Calculated properties

antiparallel bilayer with CdCl2 over ZrSe2 in the intermediate stacking half-way from AbC AcB to AbC BaC, registry given bottom first, anions in caps, strained to a shared lattice constant a | HSE06-D3(BJ) on r2SCAN+rVV10 geometries (remark: not checked against measurements; sensitive to the layer spacing, which this method didn't relax) | ΔE vs. AbC AcB stacking 23.08 meV per unit cell
H-occupied O vacancy in amorphous In-Al oxide with In:Al = 2:1, EF at the conduction band edge, referenced to half the total energies of O2 and H2 | DD-PBE0 (remark: a learned potential made the glass; not checked against measurements; some of its traps are shallow in r2SCAN, and may ionise in a larger cell; at some sites another trap is over 1 eV lower) | formation energy standard deviation among defect sites, charge -1 0.78 eV
amorphous multicomponent oxide with In, Ga and Zn cations in a mole ratio of 2:1:1, O atom (bonded to 3 In and 1 Ga; 3.24 Å from the defect) at an O vacancy holding one H (charge +1; as H on metal; the missing O was bonded to 3 In and 1 Zn; nearest metals In at 2.0 Å, Zn at 2.0 Å, In at 2.3 Å, In at 2.4 Å and Ga at 3.2 Å) | HSE06 on r2SCAN geometries (remark: such values missed their lab check; a learned potential made the glass) | ¹⁷O quadrupole coupling C_Q (eQV_zz/h) -1.81 MHz
AlMo3 (Pm-3n), vacancy-assisted Re migration, Mo sublattice, paired with V_Mo, rich limits at the elemental references or the onset of spontaneous vacancy formation, other compounds not considered | optB86b-vdW on r2SCAN geometries (remark: the same calculation in r2SCAN missed its lab check; an upper bound; diffusion in real samples may be far faster) | activation energy of diffusion with equilibrium vacancies, Mo-rich 6.44 eV | activation energy of diffusion with equilibrium vacancies, Al-rich 6.14 eV
non-crystalline In-Zn oxide of metal composition In:Zn = 1:3, Zn atom (neighbours O at 1.93, 1.94 and 1.96 Å; H at 1.68 Å; nearest metal Zn at 2.70 Å; 1.68 Å from the defect) at interstitial H (charge -1; as H on metal; nearest metals Zn at 1.7 Å, In at 1.9 Å, Zn at 2.2 Å, In at 2.5 Å and Zn at 2.9 Å) | r2SCAN ΔSCF (remark: not checked against measurements; a learned potential made the glass; usually not the lowest form at this charge; without the cell's charged background, about 0.2 eV higher per unit of positive charge) | Zn 2p core-level binding energy shift relative to the Zn average in the defect-free film -0.08 eV
hydrogen-passivated silicon (111) surface, neutral N atom on Si's site, surface cell area 1.15 nm² | RPBE//r2SCAN+rVV10 (remark: r2SCAN+rVV10 missed its lab check; includes a rearrangement of the surface) | energy of the substituent in the top layer relative to layer 8 (negative if favourable) -1.01 eV | layer-8-to-layer-2 segregation energy, negative if favored -0.58 eV | energy of the substituent in layer 3 relative to layer 8 (negative if favourable) -0.35 eV | ΔE_seg from layer 8 to layer 4 (negative values favour segregation) -0.13 eV
monoclinic HfO2 (P21/c), La on Hf's site next to Si on Hf's site, charge 0, spin 1/2, about C1 symmetry, nucleus: Hf with 7 O at 2.04 to 2.23 Å, 2.17 Å from the atom with the most spin | DD-PBE0 on HSE06 geometries (remark: a lower, rearranged state exists) | local spin population from Voronoi analysis -0.005 electrons
the reaction MoF6* → MoF5* + F* on Mo(110) precovered with 23.2 B per nm², 1.12 nm² cell | harmonic transition-state theory on rev-vdW-DF2 (remark: this method missed its lab check on clean surfaces' barriers; only an estimate, as no saddle converged) | log₁₀ of the forward rate constant kf (s⁻¹) at 200 °C 11.0 | log₁₀ of the forward rate constant kf (s⁻¹) at 300 °C 11.3 | log₁₀ of the forward rate constant kf (s⁻¹) at 400 °C 11.6 | log10 γ at 300 °C, γ = reaction probability per gas-surface collision 0.0
bare (10-10) surface of AlN, ordered monolayer of the carboxylic acid C8H8O2 (R-COOH → RCOO* + H*, R = benzyl, H* on a surface anion), 3.24 molecules/nm², 1 per cell | rev-vdW-DF2 (remark: not checked against measurements) | energy change per molecule on reaction of the gas with the uncoated surface (negative if energy is released) -4.99 eV | reaction energy per unit area relative to the uncoated surface and gas-phase molecules (negative = favorable) -16.2 eV/nm²
germanium (Fd-3m), ordered alloy with P substituting for 1 of 16 Ge atoms, charge-neutral Ge15P cell with F-43m symmetry, sheared on the (111) plane in the [11-2] direction, remaining stresses relaxed to zero | RPBE (remark: not checked against measurements; earlier instabilities weren't tested) | ideal shear strength (first maximum of the true stress) 4.33 GPa | engineering shear strain at peak shear stress 35 % | relative change in ideal shear strength τ_max vs. the pure host -12.3 %
4H-silicon carbide (P63mc), Ge at the Si position adjacent to B at the Si position, 4H polytype, charge 0, spin 1/2, on the hexagonal site of Si and the hexagonal site of Si, about C1 symmetry, nucleus: Ge with 4 C at 1.96 to 1.98 Å, part of the defect, 3.66 Å from the atom with the most spin | hybrid DFT (HSE06) (remark: the isotropic part lacks core polarization) | isotropic ⁷³Ge hyperfine constant 0.83 MHz | ⁷³Ge dipolar hyperfine constant T (A∥ = a_iso + 2T) -0.07 MHz
amorphous multicomponent oxide with In, Ga and Zn cations in a mole ratio of 1:1:2, O atom (neighbours Zn at 1.83 Å (which has 3 O), Ga at 1.86 Å (4 O), Ga at 1.91 Å (4 O); 3.4 Å from the defect) at an O vacancy (charge +2; the missing O was bonded to 2 In and 2 Zn; nearest metals Zn at 1.8 Å, In at 2.3 Å, In at 2.3 Å, Zn at 2.8 Å and Ga at 3.3 Å) | DFT (r2SCAN) (remark: not checked against measurements; a learned potential made the glass; without the cell's charged background, about 0.2 eV higher per unit of positive charge; with the core hole its sign may differ) | initial-state oxygen 1s core-electron binding energy minus its mean value in the film without defects 0.39 eV | O 1s binding energy shift in the initial-state approximation, relative to the same atom without the defect 1.05 eV
CH3N(CH3)NH* → N(CH3)2* + NH* on Hf/N-terminated HfN(100) | optB88-vdW//rev-vdW-DF2 (remark: not checked against measurements) | ΔEr (each adsorbed species calculated separately) -1.19 eV
the reactant complex of the gas-phase protolysis HfI4 + CH3C(O)OH → Hf(CH3C(O)O)I3 + HI, singlet | ωB97X-D3(BJ) | hafnium–iodine distance for the bond that the reaction cleaves 2.74 Å | Mayer bond index of the Hf-I bond that the reaction cleaves 0.94 | hydrogen–oxygen distance for the bond that the reaction cleaves 0.99 Å | Mayer bond index of the H-O bond that the reaction cleaves 0.87 | Hf–O distance (bond formed in the reaction) 2.20 Å | MBO of the Hf–O bond that forms in the reaction 0.40
Re atom inserted into amorphous Zr41Si11N48, inserted into the largest voids, then relaxed, average over sites | PBEsol on r2SCAN geometries (remark: not checked against measurements; a learned potential made the glass) | E_sol vs. bulk Re 1.39 eV
bare (110) surface of RuAl, ordered monolayer of the phosphonic acid C6H2F5O3P (R-PO(OH)2 → RPO3H* + ½ H2, R = pentafluorophenyl), 3.19 molecules/nm², 2 per cell | rev-vdW-DF2 (remark: this kind of calculation missed its lab check; r2SCAN+rVV10's magnetism here may be an artefact; such changes were mostly too negative) | WF shift vs. uncoated substrate -0.33 eV
metal-ferroelectric-metal stack of (111)-oriented Pca2_1 Hf0.5Zr0.5O2 and Pt(111) electrodes at zero bias, 6 cation planes thick, ordered alloy, fcc Pt strained to fit the film, abrupt single-domain model, polarization counted from cubic fluorite, with 1/2 O removed and 1/2 N added for each outermost cation at its top interface, polarized away from the top interface, at the interface that the polarization points toward | r2SCAN+rVV10 (remark: not checked against measurements) | interplanar distance from the film's interfacial cation layer to the nearest electrode plane 2.73 Å | buckling of the first electrode layer 0.35 Å | σ_Bader (electrode half next to the interface) -1.78 e/nm² | Bader atomic charge averaged over the film's outermost O atoms -1.22 e | signed distance from the film's outermost cation plane to its outermost oxygen atom (outward positive) 0.81 Å
Sn:MgZnO2 (Pmc2₁) at [Sn] = 6.6×10²⁰ cm⁻³, i.e. 3.12% of the Mg sites, periodically doped ordered alloy, neutral impurities, r2SCAN cell parameters from before doping, excluding SOC | DFT (r2SCAN) (remark: not checked against measurements; one dopant per cell can't show mixed charge states) | number of delocalized host-band carriers per dopant atom 0.00
reaction [Co(H2O)6]³⁺ + C6H4N3⁻ ⇌ [Co(C6H5N3)(OH)(H2O)4]²⁺ + H2O in aqueous solution, ligand, in any protonation state: benzotriazole | ωB97M-V/C-PCM//B3LYP-D4 with no outer waters (remark: the same calculation in ωB97M-V/SMD missed its lab check) | log K for binding at 25 °C 31.4
H-terminated Si(001)-(2×1) under −1.5% in-plane strain, neutral Te atom on Si's site, surface cell area 2.29 nm² | r2SCAN+rVV10 (remark: this method missed its lab check; includes a rearrangement of the surface) | layer-9-to-layer-3 segregation energy, beneath-dimer-row position, negative values favour segregation -0.33 eV
gallium(III) nitride, P at the N position adjacent to B at the Ga position, charge +1, spin 1/2, about Cs symmetry, nucleus: N with 1 B at 1.57 Å and 3 Ga at 2.02 to 2.05 Å, 2.83 Å from the atom with the most spin, mean of 2 alike | PBEsol on HSE06 geometries (remark: this charge is never the stable one) | ¹⁴N isotropic hyperfine coupling constant 7.20 MHz | ¹⁴N anisotropic hyperfine constant b (A∥ = a + 2b) 3.99 MHz | ¹⁴N nuclear quadrupole coupling constant -0.77 MHz | local spin population from Voronoi analysis 0.078 electrons
SrTiO3 in the amorphous state, reaction Ti-O + NH3 → Ti-NH2 + H-O of one molecule with one Ti-O bond, local environment of one typical 1.83 Å bond: 5 O around the attacked Ti, 2 Ti and 2 Sr around the departing O, with angles of 90°, 94° and 129° to the bond at the latter | r2SCAN+rVV10 (remark: barely checked against measurements; a learned potential made the glass; other bonds change too; probably about 0.2 eV too low, to judge by coupled cluster on molecules; the search is unsure in glasses with a metal; the attacked bond doesn't fully break) | relative TS energy ΔETS (w.r.t. the gas-phase reactant and guest-free glass) 1.70 eV
otherwise clean (110) surface of GaAs subjected to −1.5% strain in the surface plane, reaction H* + H* → H2(g) (recombinative desorption) at two bonded surface atoms (Ga-H and As-H), surface cell area 1.31 nm² | rev-vdW-DF2//r2SCAN+rVV10 (remark: r2SCAN+rVV10 missed its lab check on barriers; a higher saddle may lie on the way) | energy barrier 1.25 eV | reverse activation energy from the adsorbed products 1.32 eV
HfZrO4 (P21), Cd on Zr's site, an ordered alloy | DD-RSH-CAM (remark: this charge state isn't settled) | shortest Cd–O bond length, q = +2 2.15 Å | Cd displacement from the ideal lattice site, charge state +2 0.37 Å | shortest Cd–O bond length, q = +1 2.12 Å | Cd displacement from the ideal lattice site, charge state +1 0.17 Å | shortest Cd–O bond length, q = 0 2.14 Å | Cd displacement from the ideal lattice site, charge state 0 0.11 Å